ZnAgCu [P3m1] was studied in PBEsol, where its directionally averaged resistivity–mean free path product equals 8.243 10⁻¹⁶ Ω m², its bulk resistivity × MFP, basal plane equals 8.419 10⁻¹⁶ Ω m², its out-of-plane (c-axis) ρλ product equals 7.912 10⁻¹⁶ Ω m², its VRH Poisson's ratio equals 0.362, its longitudinal acoustic velocity (polycrystalline average) equals 4.344 km/s and its transverse sound velocity v_t of the polycrystalline aggregate equals 2.018 km/s.

Within MACE-MPA-0 (machine-learned potential), Rb2SiP2 [Ibam] is found to have a ΔH_f of -0.49 eV atom⁻¹.

Within r2SCAN, RhPdZnGa [P4mm] is found to have a cell volume per atom of 13.7 Å3/atom.

Within CAM-B3LYP, BaSr2CoSi2O8 [P-3m1] is found to have a net magnetic moment μ of 0.21 Bohr magnetons per atom.